{"formula": "K2VBr6", "case": "(111) film, about 12 Å thick (on the ordered crystal's own axes), with Rb for the outermost K", "xc": "r2SCAN", "spin polarisation near the Fermi level [%]": 99.94, "maximum atom-resolved spin moment [μ_B]": 1.166}
{"formula": "Ti2Cr2C3", "sg": "C2/m", "case": "(001) surface, 9.6 Å film", "xc": "r2SCAN", "remark": "doubtful", "spin polarisation near the Fermi level [%]": 36.55, "maximum atom-resolved spin moment [μ_B]": 2.127}
{"formula": "InSb-IV", "sg": "Cmcm", "case": "Fe substituting for In (site 2 of 2), 1 in 12", "xc": "r2SCAN", "spin polarisation near the Fermi level [%]": -5.27, "total spin magnetic moment of the cell [μ_B]": 3.435, "maximum atom-resolved spin moment [μ_B]": 3.273}
{"formula": "tetragonal CoNi3Cu2", "sg": "P4mm", "case": "(110) facet, 7.0 Å thick film", "xc": "r2SCAN+rVV10", "remark": "doubtful", "spin polarisation near the Fermi level [%]": -70.71}
{"formula": "Sr3PdSn3Bi2", "case": "slab model of the (10-10) surface, ≈14-Å-thick layer with the outermost Sr substituted by Eu, indices in the ordered crystal's lattice basis", "xc": "PBEsol", "spin polarisation near the Fermi level [%]": 71.82, "maximum atom-resolved spin moment [μ_B]": 6.806}
{"formula": "Cs2NaErCl6", "sg": "Fm-3m", "case": "Sc substituting for Er, 1 in 4", "xc": "PBEsol", "spin polarisation near the Fermi level [%]": -98.45, "total spin magnetic moment of the cell [μ_B]": 9, "maximum atom-resolved spin moment [μ_B]": 2.845}
{"formula": "Ag3CuCo2Sn2", "sg": "R-3m", "case": "Zn substituting for Cu, 1 in 4", "xc": "HSEsol", "remark": "doubtful", "spin polarisation near the Fermi level [%]": -13.49, "total spin magnetic moment of the cell [μ_B]": 15.2, "maximum atom-resolved spin moment [μ_B]": 1.966}
{"formula": "triclinic Sr3OsO6", "sg": "P-1", "case": "neutral vacant strontium site (5-fold site), 30-atom supercell", "xc": "r2SCAN", "spin polarisation near the Fermi level [%]": 89.58, "total spin magnetic moment of the cell [μ_B]": 4, "maximum atom-resolved spin moment [μ_B]": 0.791}
{"formula": "trigonal Sc2ZrCo3", "sg": "P-3m1", "case": "iridium dopant on a cobalt site (next to 4 Sc and 4 Zr), sublattice concentration 1/18", "xc": "PBEsol", "spin polarisation near the Fermi level [%]": 15.08}
{"formula": "trigonal TaCrGaC", "sg": "P-3m1", "case": "germanium dopant on a carbon site (next to 6 Cr), sublattice concentration 1/8", "xc": "r2SCAN", "spin polarisation near the Fermi level [%]": 31.57, "total spin magnetic moment of the cell [μ_B]": 16.14, "maximum atom-resolved spin moment [μ_B]": 2.463}
{"formula": "LiSr4Fe3O12", "sg": "Im-3m", "case": "neutral Sr vacancy, 40-atom cell", "xc": "HSE06", "remark": "doubtful", "spin polarisation near the Fermi level [%]": -66.50}
{"formula": "rhombohedral SrLa2Ni9", "sg": "R-3m", "case": "neutral vacant nickel site (site 2 of 3), 36-atom supercell", "xc": "r2SCAN", "spin polarisation near the Fermi level [%]": -34.02, "maximum atom-resolved spin moment [μ_B]": 0.460}
{"formula": "Y2RuCo", "case": "slab model of the (110) surface, approx. thickness 7 Å, Pt instead of the outermost Co", "xc": "PBEsol", "remark": "doubtful", "spin polarisation near the Fermi level [%]": -25.43}
{"formula": "hexagonal SmCuSi", "sg": "P6_3/mmc", "case": "arsenic dopant on a silicon site, sublattice concentration 1/8", "xc": "PBEsol", "remark": "doubtful", "spin polarisation near the Fermi level [%]": 82.86, "total spin magnetic moment of the cell [μ_B]": 43.89}
{"formula": "rhombohedral KPrS2", "sg": "R-3m", "case": "bismuth dopant on a praseodymium site, sublattice concentration 1/7", "xc": "rMS-RPBEl", "spin polarisation near the Fermi level [%]": 100, "total spin magnetic moment of the cell [μ_B]": 12, "maximum atom-resolved spin moment [μ_B]": 1.915}
{"formula": "tetragonal Mg4MnPd5", "sg": "P4/mmm", "case": "(110) facet, 6.4 Å thick film", "xc": "r2SCAN+rVV10", "remark": "not the ground state", "spin polarisation near the Fermi level [%]": -7.01, "maximum atom-resolved spin moment [μ_B]": 4.388}
{"formula": "hexagonal Ni3In", "sg": "P6_3/mmc", "case": "magnesium dopant on a nickel site, sublattice concentration 1/18", "xc": "HSE06", "spin polarisation near the Fermi level [%]": -18.43, "total spin magnetic moment of the cell [μ_B]": 8.437, "maximum atom-resolved spin moment [μ_B]": 0.779}
{"formula": "tetragonal Mn2FePdNi2", "sg": "P4mm", "case": "(110) facet, 3.9 Å thick film", "xc": "PBEsol", "remark": "doubtful", "spin polarisation near the Fermi level [%]": -47.20}
{"formula": "Ti5Mn4Co", "sg": "P4/mmm", "case": "(110) surface, 4.2 Å film", "xc": "PBEsol", "remark": "doubtful", "spin polarisation near the Fermi level [%]": -33.18}
{"formula": "MnCr2TeO8", "sg": "Cmmm", "xc": "r2SCAN", "remark": "not the ground state; doubtful: the average over energy may be far from the value at the Fermi level itself, and can even change the other way", "spin polarisation near the Fermi level [%]": 90.13}
{"formula": "tetragonal Sc2NbPt9", "sg": "P4/mmm", "case": "erbium dopant on a scandium site, sublattice concentration 1/4", "xc": "PBEsol", "spin polarisation near the Fermi level [%]": -36.32, "total spin magnetic moment of the cell [μ_B]": 2.81, "maximum atom-resolved spin moment [μ_B]": 2.736}
{"formula": "antiperovskite MgCo3C", "case": "lead dopant on a magnesium site, sublattice concentration 1/8", "xc": "HSE06", "spin polarisation near the Fermi level [%]": -34.83, "maximum atom-resolved spin moment [μ_B]": 1.700}
{"formula": "GdTe3", "case": "atomically thin sheet", "xc": "PBEsol", "remark": "doubtful", "spin polarisation near the Fermi level [%]": -16.39}
{"formula": "trigonal CoAuCuSn3", "sg": "P-3m1", "case": "iron dopant on a copper site, sublattice concentration 1/6", "xc": "PBEsol", "remark": "doubtful", "spin polarisation near the Fermi level [%]": -5.25, "total spin magnetic moment of the cell [μ_B]": 2.097}
{"formula": "VO2(R)", "case": "cadmium dopant on a vanadium site, sublattice concentration 1/8", "xc": "r2SCAN", "spin polarisation near the Fermi level [%]": 96.22, "total spin magnetic moment of the cell [μ_B]": 5, "maximum atom-resolved spin moment [μ_B]": 1.350}
{"formula": "Sc5IrIn4", "sg": "P4/mmm", "xc": "PBEsol", "spin polarisation near the Fermi level [%]": 7.05, "Hill-averaged shear modulus G_H [GPa]": 42.71, "isotropic Young's modulus in the Voigt–Reuss–Hill (VRH) scheme [GPa]": 109.5, "C11 [GPa]": 120.4, "C12 [GPa]": 57.02, "C13 [GPa]": 70.78}
{"formula": "rhombohedral Cu2Ti3CrS8", "sg": "R-3m", "case": "nitrogen dopant on a sulfur site (next to 1 Cu and 3 Ti), sublattice concentration 1/16", "xc": "r2SCAN+rVV10", "remark": "not the ground state; doubtful", "spin polarisation near the Fermi level [%]": -22.55, "total spin magnetic moment of the cell [μ_B]": 5.15}
{"formula": "Cu2Co2Cl6IBr", "sg": "P1", "xc": "PBEsol", "remark": "doubtful", "spin polarisation near the Fermi level [%]": -41.49}
{"formula": "Heusler MnPd2In", "case": "(110) facet, 4.5 Å thick film", "xc": "HSE06", "spin polarisation near the Fermi level [%]": -15.46, "maximum atom-resolved spin moment [μ_B]": 4.566}
{"formula": "orthorhombic Sr4RuMnO8", "sg": "Cmmm", "case": "nitrogen dopant on an oxygen site (next to 1 Mn), sublattice concentration 1/16", "xc": "HSE06", "remark": "not the ground state; doubtful", "spin polarisation near the Fermi level [%]": -29.93}
{"formula": "MnCo3Al4", "sg": "P4/mmm", "case": "(110) surface, 4.0 Å film", "xc": "PBEsol", "remark": "doubtful", "spin polarisation near the Fermi level [%]": -38.54}
{"formula": "hexagonal ScCr6Ge6", "sg": "P6/mmm", "case": "(10-11) facet, 7.6 Å thick film", "xc": "PBEsol", "remark": "doubtful", "spin polarisation near the Fermi level [%]": 4.80, "maximum atom-resolved spin moment [μ_B]": 0.976}